Computed values

Y5HfN6 in C2/m | DFT-r2SCAN | volume: 14.0 Å³/atom
Sr2Pr3As4Br in P63/mmc, no. 194 | r2SCAN+rVV10 | volume: 29.7 Å³/atom
Fr2Rb2Se in R-3m, no. 166 | DFT-r2SCAN | volume: 73.0 Å³/atom
NaAg3Sc4S8 in R3m, no. 160 | DFT-r2SCAN | volume: 20.7 Å³/atom
CaHf3B8 in P6/mmm, no. 191 | DFT-r2SCAN | volume: 10.4 Å³/atom
SmPd4Au5 in P4/m | DFT-r2SCAN | volume: 17.4 Å³/atom
PtAu3 in R-3m | DFT-r2SCAN | volume: 16.9 Å³/atom
Y3ONS2 in C2/m, no. 12 | DFT-r2SCAN | volume: 19.4 Å³/atom